Simulation summary

| formula | system | functional | remark | result |
|---|---|---|---|---|
| gaseous Nb(NtBu)F2 | name: (tert-butylimido)difluoroniobium | ωB97M-V without VV10//ωB97X-D3(BJ) | - | dipole moment 1.53 D |
| pair of neutral H and Au atoms in vacuum | for the lowest state found, signed by the polarity of the gold end | scalar-relativistic r2SCAN | - | μ(R = 1.3 Å) 1.11 D |
| gaseous Ir(chd)Cl | chd: 1,3-cyclohexadiene | ωB97X-D3(BJ) | - | dipole moment 4.55 D |
| gaseous Ni(MeCp) | name: (methylcyclopentadienyl)nickel | ωB97M-V without VV10//ωB97X-D3(BJ) | - | dipole moment 2.30 D |
| gaseous RhH(CH3O)Cl(CO)2 | - | ωB97X-D3(BJ) | - | dipole moment 3.94 D |
| gaseous [Ca(OH)2]2 | - | PBE0-D3(BJ) | - | dipole moment 0.04 D; energy of the highest-lying occupied molecular orbital -7.05 eV; theoretical frontier orbital energy gap 5.93 eV; ZPVE 135.6 kJ mol⁻¹; standard molar entropy S°_m(298 K) 414 J/(mol K); ω of the strongest IR band (harmonic) 588 cm⁻¹ |
| gaseous [Ag(iPr-fmd)]2 | iPr-fmd: N,N'-diisopropylformamidinato | PBE0-D3(BJ) | - | dipole moment 0.00 D; energy of the highest-lying occupied molecular orbital -5.43 eV; theoretical frontier orbital energy gap 5.21 eV; ZPVE 1139.0 kJ mol⁻¹; standard molar entropy S°_m(298 K) 722 J/(mol K); ω of the strongest IR band (harmonic) 1676 cm⁻¹ |
| gaseous Zn(iPrCp)2 | - | PBE0-D3(BJ) | - | dipole moment 1.41 D; energy of the highest-lying occupied molecular orbital -5.69 eV; theoretical frontier orbital energy gap 5.24 eV; ZPVE 880.7 kJ mol⁻¹; standard molar entropy S°_m(298 K) 574 J/(mol K); ω of the strongest IR band (harmonic) 792 cm⁻¹ |
| gaseous Al(N(CH3)2)2(SiH3) | - | ωB97X-D3(BJ) | - | dipole moment 1.63 D |
| gaseous Al(allyl)3 | name: tris(allyl)aluminium | ωB97M-V without VV10//ωB97X-D3(BJ) | - | dipole moment 0.32 D |
| gaseous RuO(SiH2F)F3 | - | ωB97X-D3(BJ) | a species has a lower, rearranged form | dipole moment 4.53 D |
| gaseous AsOCl3 | name: trichlorooxoarsenic | ωB97M-V without VV10//ωB97X-D3(BJ) | - | dipole moment 2.61 D |